Relaxed structures from a DFT study of a Ga dangling bond (backed by three N) near the interface of Al2O3 on Al0.25Ga0.75N(0001)

They can include metastable forms and reference structures, such as a clean host or a free molecule. Learned potentials proposed many of the starting structures, and made any amorphous part.

A reaction's end (Al71Ga56H4N75O79), relaxed in HSE06:
285
Lattice="11.4785 0 0 -0.4415 11.47 0 -0.3357 -0.4538 23.5157" pbc="T T T"
N 3.487 0.887 0.019
N 5.572 3.18 0.048
N 2.525 4 0.123
N 10.946 4.795 0.12
N 7.838 5.496 0.075
N 0.798 10.092 0.068
N 0.353 1.684 0.208
N 8.72 2.399 0.16
N 4.706 6.292 0.21
N 6.916 8.595 0.191
N 6.53 0.165 0.325
N 1.73 7.083 0.287
N 10.036 7.845 0.331
N 3.942 9.33 0.258
N 9.11 10.923 0.332
Al 5.169 1.46 0.732
Ga 2.179 2.18 0.728
Ga 7.343 3.72 0.692
Ga 10.472 3.007 0.756
Ga 4.315 4.465 0.771
Ga 1.217 5.255 0.808
Ga 9.567 6.001 0.812
Ga 6.534 6.765 0.784
Ga 2.562 10.626 0.763
Ga 10.952 11.341 0.812
Al 8.278 0.72 0.886
Al 3.482 7.575 0.852
Ga 0.351 8.354 0.857
Ga 8.662 9.095 0.902
Al 5.66 9.837 0.866
N 5.164 1.395 2.677
N 2.147 2.17 2.704
N 10.509 2.971 2.71
N 7.391 3.727 2.692
N 4.309 4.491 2.731
N 6.516 6.8 2.74
N 3.392 7.562 2.739
N 2.545 10.67 2.724
N 8.235 0.683 2.765
N 1.233 5.303 2.762
N 9.606 6.014 2.767
N 0.387 8.308 2.798
N 8.718 9.091 2.819
N 5.653 9.892 2.752
N 10.942 11.372 2.755
Al 6.496 0.184 3.341
Al 3.436 0.932 3.339
Ga 5.632 3.195 3.322
Ga 2.543 3.977 3.347
Ga 3.861 9.368 3.35
Ga 0.359 1.699 3.357
Ga 8.728 2.477 3.356
Ga 10.943 4.748 3.383
Ga 7.825 5.503 3.359
Ga 4.746 6.284 3.355
Al 1.676 7.045 3.377
Ga 10.062 7.807 3.385
Ga 6.947 8.579 3.408
Ga 0.803 10.117 3.4
Ga 9.157 10.89 3.395
N 6.517 0.179 5.243
N 3.4 0.898 5.257
N 0.309 1.722 5.315
N 8.779 2.477 5.316
N 5.64 3.215 5.282
N 2.54 3.977 5.3
N 10.923 4.707 5.343
N 7.807 5.545 5.314
N 4.79 6.315 5.313
N 1.661 7.036 5.277
N 10.031 7.838 5.336
N 3.835 9.388 5.301
N 0.821 10.128 5.346
N 9.169 10.839 5.348
N 6.984 8.563 5.359
Ga 8.282 0.681 5.925
Ga 5.172 1.43 5.901
Ga 2.093 2.193 5.946
Al 10.5 2.958 5.947
Ga 7.411 3.734 5.918
Ga 4.316 4.507 5.891
Ga 9.601 6.026 5.922
Al 6.527 6.806 5.911
Ga 3.425 7.582 5.916
Ga 0.344 8.328 5.938
Al 8.731 9.086 5.932
Ga 5.628 9.869 5.914
Al 2.548 10.632 5.925
Ga 11.386 -0.08 5.963
Ga 1.219 5.254 5.951
N 4.269 4.497 7.833
N 6.532 6.808 7.799
N 8.752 9.1 7.829
N 2.566 10.608 7.827
N -0.058 -0.05 7.922
N 8.283 0.707 7.885
N 5.158 1.446 7.853
N 2.057 2.229 7.925
N 10.498 2.906 7.859
N 7.436 3.701 7.871
N 1.25 5.227 7.928
N 9.617 6.013 7.865
N 3.432 7.623 7.87
N 0.347 8.316 7.887
N 5.584 9.877 7.862
Ga 5.626 3.236 8.439
Ga 4.757 6.299 8.415
Ga 6.96 8.619 8.438
Ga 6.5 0.193 8.502
Ga 3.395 0.923 8.51
Al 0.329 1.691 8.543
Al 8.748 2.451 8.46
Al 2.571 3.971 8.48
Ga 10.906 4.719 8.505
Ga 7.84 5.524 8.467
Ga 1.678 7.054 8.507
Ga 10.057 7.794 8.505
Al 3.856 9.38 8.469
Ga 0.808 10.096 8.536
Ga 9.194 10.887 8.5
N 8.776 2.473 10.343
N 4.769 6.28 10.335
N 5.603 3.272 10.376
N 2.652 3.982 10.391
N 7.811 5.538 10.417
N 6.939 8.7 10.373
N 3.854 9.416 10.366
N 9.215 10.885 10.448
N 6.461 0.208 10.464
N 3.367 0.893 10.48
N 0.304 1.683 10.496
N 10.875 4.7 10.476
N 1.694 7.03 10.482
N 10.062 7.761 10.453
N 0.851 10.045 10.502
Ga 7.404 3.717 10.917
Ga 1.234 5.201 10.891
Ga 5.123 1.515 11.027
Al 10.457 2.934 11.042
Al 4.384 4.563 10.986
Ga 6.504 6.868 10.959
Ga 3.496 7.599 10.971
Ga 8.748 9.108 11
Al 5.594 9.909 10.987
Ga 8.282 0.691 11.055
Ga 2.085 2.232 11.066
Ga 0.34 8.256 11.145
Al 2.554 10.602 11.111
Ga -0.058 -0.183 11.183
Ga 9.538 6.012 11.171
H 8.322 0.722 12.595
O 7.336 3.367 12.75
O 1.155 4.99 12.721
O 6.607 7.351 12.723
O 5.334 9.908 12.728
O 4.74 2.021 12.846
O 4.737 4.761 12.753
O 3.883 7.481 12.773
O 9.076 8.96 12.822
O 10.406 2.978 12.869
O 2.594 10.787 12.908
O 1.879 2.429 12.99
O 9.007 6.113 13.007
O 0.239 7.874 13.048
O -0.237 10.727 12.99
Al 5.693 3.382 13.628
Al 8.165 7.648 13.557
Al 8.757 2.849 13.749
Al 0.512 3.562 13.667
Al 5.329 8.294 13.693
Al 3.998 6.041 13.797
Al 0.838 6.371 13.786
Al 4.168 10.734 13.834
Al 10.582 9.194 13.945
Al 3.328 2.159 13.984
Al 1.143 11.152 14.191
O 8.697 1.278 14.623
O -0.364 5.356 14.599
O 2.414 6.169 14.648
O 5.551 0.399 14.816
O 4.156 3.523 14.848
Al 9.334 5.705 14.796
O 6.974 8.561 14.753
O 5.111 6.78 14.912
O 4.251 9.306 14.867
O 3.108 0.684 14.993
O 9.597 7.601 14.989
O 0.447 0.797 15.069
O 6.699 2.909 15.083
O 9.027 3.955 15.05
O 0.751 9.646 15.125
O 9.486 10.194 15.115
Al 10.174 0.446 15.261
Al 7.052 1.082 15.435
O 0.843 3.351 15.401
O 7.526 5.851 15.535
Al 8.017 9.54 15.838
Al 6.516 7.239 16.007
Al 7.506 4.137 16.183
Al -0.117 4.74 16.329
Al 4.522 0.75 16.355
Al 2.361 6.345 16.419
O 7.28 11.008 16.405
Al 0.553 1.93 16.559
Al 4.357 3.855 16.59
Al 4.033 9.026 16.556
O 2.518 8.098 16.729
O 10.315 1.286 16.781
O 9.75 5.689 16.82
Al 0.991 9.105 16.773
O 0.746 6.138 16.869
Al 9.647 7.469 16.91
O 6.159 1.329 17.034
O 7.99 8.173 16.98
O 3.823 2.26 17.139
O 5.934 4.411 17.234
O 5.313 7.944 17.223
O 3.272 5.11 17.289
O 10.808 8.773 17.303
O 3.955 10.657 17.299
O -0.202 3.412 17.555
O 8.495 3.703 17.668
Al 7.17 0.28 17.928
O 1.511 1.327 18.002
Al 9.614 2.384 17.954
O 1.563 9.802 18.363
O 8.491 1.101 18.648
Al 9.081 5.243 18.561
Al 3.264 2.233 18.815
O 9.724 7.111 18.863
Al 5.063 7.584 18.945
Al 10.28 9.211 18.976
Al 1.521 -0.086 19.103
Al 5.887 4.545 19.054
O 5.902 10.704 19.088
O 2.104 3.591 19.219
Al 2.924 5.22 19.246
O 8.683 10.016 19.223
Al 4.082 10.568 19.214
O -0.635 10.924 19.186
Al 0.275 3.364 19.339
O 4.646 5.92 19.303
O 3.737 8.73 19.265
O 1.681 6.562 19.36
O 3.396 0.523 19.472
O 10.553 2.063 19.484
O 4.784 3.195 19.535
O 10.641 4.841 19.501
Al 1.939 8.366 19.529
Al 9.844 0.392 19.569
O 7.526 5.117 19.578
Al -0.188 6.572 19.696
Al 7.106 9.603 19.73
O 6.485 8.016 19.814
O 0.113 8.427 19.959
O 1.58 -0.348 21.021
O 6.706 2.004 21.23
O 0.541 3.528 21.222
O 3.04 5.038 21.177
O 3.977 10.527 21.192
O 9.281 0.527 21.294
O 2.041 8.586 21.348
O 3.399 2.2 21.431
Al 5.217 2.856 21.421
O 5.784 4.68 21.428
O 8.926 3.766 21.483
Al 7.581 5.043 21.518
O 10.804 6.286 21.46
O 7.228 9.673 21.501
Al 3.178 0.373 21.551
O 8.008 6.841 21.611
O 4.813 7.556 21.604
O 10.016 9.195 21.63
Al 0.469 9.517 21.633
Al 10.584 4.464 21.717
Al 8.322 2.038 21.779
Al 2.234 3.554 21.753
Al 6.615 7.991 21.761
Al 4.46 5.811 21.858
Al 3.662 8.921 21.906
Al 9.619 7.458 22.02
Al 8.74 10.393 22.028
H 0.01 1.208 22.704
H 6.223 -0.309 22.817
H 1.365 6.653 22.784

A reaction's end (Al71Ga56H4N75O79), relaxed in HSE06:
285
Lattice="11.4785 0 0 -0.4415 11.47 0 -0.3357 -0.4538 23.5157" pbc="T T T"
N 3.487 0.887 0.019
N 5.572 3.181 0.048
N 2.525 4 0.122
N 10.946 4.795 0.119
N 7.838 5.496 0.075
N 0.798 10.093 0.069
N 0.352 1.684 0.208
N 8.719 2.399 0.16
N 4.706 6.292 0.21
N 6.916 8.596 0.192
N 6.531 0.166 0.324
N 1.731 7.083 0.285
N 10.036 7.845 0.331
N 3.943 9.332 0.257
N 9.11 10.923 0.333
Al 5.169 1.46 0.732
Ga 2.179 2.181 0.727
Ga 7.344 3.72 0.693
Ga 10.471 3.007 0.756
Ga 4.315 4.466 0.77
Ga 1.217 5.255 0.807
Ga 9.567 6 0.811
Ga 6.534 6.766 0.784
Ga 2.563 10.626 0.762
Ga 10.951 11.341 0.813
Al 8.278 0.72 0.887
Al 3.483 7.576 0.851
Ga 0.352 8.354 0.855
Ga 8.662 9.095 0.903
Al 5.66 9.839 0.866
N 5.166 1.396 2.677
N 2.148 2.171 2.703
N 10.508 2.97 2.709
N 7.391 3.727 2.693
N 4.309 4.493 2.73
N 6.517 6.801 2.739
N 3.393 7.564 2.738
N 2.548 10.671 2.724
N 8.236 0.684 2.766
N 1.233 5.304 2.76
N 9.606 6.013 2.766
N 0.389 8.308 2.795
N 8.72 9.092 2.821
N 5.655 9.895 2.752
N 10.943 11.372 2.756
Al 6.497 0.186 3.344
Al 3.438 0.934 3.339
Ga 5.632 3.196 3.323
Ga 2.543 3.978 3.345
Ga 0.359 1.701 3.355
Ga 8.728 2.477 3.359
Ga 10.944 4.746 3.383
Ga 7.825 5.504 3.359
Ga 4.747 6.286 3.353
Al 1.677 7.045 3.376
Ga 10.065 7.806 3.381
Ga 6.947 8.582 3.407
Ga 3.865 9.369 3.35
Ga 0.806 10.116 3.396
Ga 9.157 10.892 3.398
N 6.52 0.185 5.247
N 3.402 0.901 5.257
N 0.308 1.725 5.312
N 8.776 2.476 5.319
N 5.638 3.218 5.281
N 2.539 3.979 5.297
N 10.923 4.702 5.343
N 7.807 5.546 5.313
N 4.792 6.318 5.31
N 1.664 7.035 5.275
N 10.036 7.835 5.332
N 3.843 9.391 5.302
N 0.829 10.125 5.341
N 6.985 8.567 5.358
N 9.171 10.841 5.354
Ga 8.282 0.683 5.939
Ga 5.173 1.434 5.906
Ga 2.091 2.196 5.943
Ga 7.409 3.735 5.92
Ga 4.314 4.511 5.888
Ga 1.218 5.254 5.95
Ga 9.603 6.023 5.918
Al 6.527 6.81 5.908
Ga 3.428 7.586 5.915
Ga 0.348 8.327 5.933
Al 8.735 9.08 5.924
Ga 5.634 9.878 5.923
Al 2.554 10.634 5.922
Ga -0.081 -0.079 5.952
Al 10.495 2.955 5.955
N 4.26 4.508 7.829
N 6.532 6.818 7.796
N 8.763 9.086 7.819
N 2.578 10.611 7.822
N -0.038 -0.054 7.907
N 8.293 0.7 7.909
N 5.157 1.456 7.858
N 2.051 2.234 7.921
N 10.486 2.896 7.868
N 7.427 3.705 7.87
N 1.244 5.228 7.925
N 9.62 6.005 7.858
N 3.435 7.632 7.868
N 0.355 8.314 7.883
N 5.597 9.894 7.874
Ga 5.616 3.249 8.437
Ga 4.758 6.307 8.411
Ga 6.968 8.629 8.434
Ga 9.214 10.875 8.449
Ga 6.505 0.217 8.544
Ga 3.388 0.928 8.503
Al 0.324 1.687 8.54
Al 8.731 2.451 8.501
Al 2.565 3.975 8.476
Ga 10.902 4.708 8.509
Ga 7.84 5.531 8.457
Ga 1.685 7.051 8.505
Ga 10.069 7.779 8.498
Al 3.87 9.387 8.471
Ga 0.827 10.089 8.529
N 4.771 6.295 10.332
N 8.725 2.535 10.364
N 5.576 3.303 10.373
N 2.64 3.986 10.388
N 7.808 5.587 10.404
N 10.095 7.715 10.448
N 6.958 8.729 10.373
N 3.878 9.414 10.368
N 9.439 10.704 10.383
N 6.366 0.253 10.495
N 3.312 0.903 10.473
N 0.28 1.669 10.498
N 10.88 4.681 10.479
N 1.707 7.021 10.479
N 0.915 10.012 10.496
H 9.255 -0.103 10.832
Ga 7.376 3.789 10.899
Ga 1.226 5.201 10.893
Ga 5.032 1.56 11.016
Al 4.363 4.586 10.986
Ga 6.499 6.896 10.952
Ga 3.5 7.607 10.972
Ga 8.777 9.018 11.003
Al 5.605 9.933 10.994
Ga 2.051 2.25 11.068
Al 10.416 2.917 11.051
Ga 0.361 8.24 11.144
Al 2.59 10.599 11.112
Ga 0.071 -0.199 11.192
Ga 9.549 5.983 11.172
Ga 7.875 0.999 11.615
O 7.304 3.42 12.746
O 1.16 5 12.724
O 6.618 7.349 12.72
O 5.355 9.896 12.735
O 4.704 2.05 12.847
O 4.709 4.776 12.753
O 3.885 7.49 12.776
O 9.09 8.946 12.824
O 10.399 2.994 12.876
O 2.619 10.795 12.912
O 1.856 2.437 12.99
O 9.013 6.101 13.008
O -0.201 10.718 12.992
O 0.247 7.874 13.052
Al 5.664 3.403 13.632
Al 8.175 7.636 13.564
Al 8.741 2.844 13.737
Al 0.496 3.578 13.673
Al 5.342 8.285 13.695
Al 3.986 6.053 13.802
Al 0.836 6.372 13.794
Al 4.187 10.717 13.827
Al 10.598 9.191 13.948
Al 3.301 2.177 13.993
Al 1.156 11.159 14.209
O 8.684 1.263 14.599
O -0.363 5.341 14.599
O 2.409 6.179 14.658
O 5.531 0.404 14.808
Al 9.333 5.69 14.8
O 6.983 8.552 14.753
O 4.141 3.539 14.855
O 5.115 6.776 14.911
O 4.262 9.299 14.871
O 3.08 0.708 15.01
O 9.016 3.942 15.048
O 9.604 7.589 14.991
O 0.435 0.795 15.065
O 6.687 2.906 15.072
O 0.76 9.648 15.132
O 9.491 10.189 15.108
Al 10.162 0.447 15.249
Al 7.043 1.076 15.417
O 0.848 3.349 15.404
O 7.526 5.845 15.536
Al 8.023 9.535 15.835
Al 6.519 7.235 16.01
Al 7.499 4.128 16.18
Al -0.113 4.735 16.335
Al 4.509 0.755 16.352
Al 2.357 6.349 16.429
O 7.274 11 16.393
Al 0.547 1.924 16.555
Al 4.35 3.859 16.597
Al 4.035 9.026 16.559
O 2.519 8.099 16.737
O 10.302 1.288 16.77
O 9.75 5.679 16.817
Al 0.993 9.107 16.781
O 0.739 6.142 16.869
Al 9.652 7.462 16.911
O 6.155 1.325 17.021
O 7.996 8.169 16.978
O 3.822 2.264 17.146
O 5.93 4.41 17.234
O 5.314 7.941 17.225
O 3.267 5.113 17.298
O 10.808 8.772 17.304
O 3.949 10.659 17.296
O -0.206 3.407 17.556
O 8.488 3.699 17.668
Al 7.165 0.275 17.916
O 1.503 1.324 18
Al 9.607 2.38 17.951
O 1.562 9.803 18.369
O 8.485 1.093 18.642
Al 9.079 5.237 18.56
Al 3.268 2.236 18.824
O 9.725 7.104 18.859
Al 5.063 7.583 18.948
Al 10.278 9.21 18.976
Al 1.517 -0.085 19.104
Al 5.887 4.545 19.056
O 5.899 10.702 19.082
O 2.103 3.589 19.223
O 8.68 10.013 19.222
Al 4.078 10.568 19.213
O -0.638 10.923 19.187
Al 0.272 3.357 19.338
Al 2.923 5.219 19.25
O 4.646 5.919 19.307
O 3.736 8.73 19.264
O 1.679 6.561 19.361
O 3.393 0.524 19.472
O 10.545 2.06 19.481
O 4.784 3.195 19.538
O 10.64 4.837 19.502
Al 1.938 8.365 19.532
Al 9.838 0.389 19.568
O 7.525 5.116 19.579
Al -0.19 6.569 19.696
Al 7.102 9.606 19.731
O 6.484 8.017 19.815
O 0.11 8.425 19.959
O 1.578 -0.347 21.022
O 6.705 2.002 21.231
O 0.538 3.522 21.222
O 3.038 5.038 21.178
O 3.975 10.528 21.191
O 9.278 0.525 21.293
O 2.04 8.587 21.349
O 3.398 2.2 21.43
Al 5.218 2.856 21.426
O 5.784 4.68 21.43
O 8.925 3.764 21.483
Al 7.581 5.043 21.52
O 10.802 6.284 21.459
O 7.226 9.675 21.501
Al 3.176 0.373 21.551
O 8.007 6.842 21.611
O 4.813 7.557 21.604
O 10.015 9.195 21.63
Al 0.467 9.518 21.633
Al 10.583 4.461 21.715
Al 8.321 2.037 21.78
Al 2.232 3.553 21.752
Al 6.614 7.992 21.761
Al 4.46 5.811 21.858
Al 3.662 8.922 21.906
Al 9.618 7.457 22.02
Al 8.738 10.393 22.029
H 0.01 1.208 22.704
H 6.225 -0.307 22.816
H 1.367 6.653 22.782
